Compound	Case	Functional	Remark	Barrier for the wall to step through the defect (easier direction) [eV]	Barrier for the wall to step through the defect (harder direction) [eV]	Highest overall climb for the wall to pass the defect (easier direction) [eV]	Highest overall climb for the wall to pass the defect (harder direction) [eV]	Barrier for the same area of wall without the defect [eV]
Er in place of Al at the 180° domain wall on (11-20) in wurtzite AlN	the armchair inversion boundary, charge 0, one defect per 107 Å² of wall, wall moving held flat	r²SCAN on r²SCAN+rVV10 geometries	not checked against measurements	1.865	1.865	2.169	2.169	2.048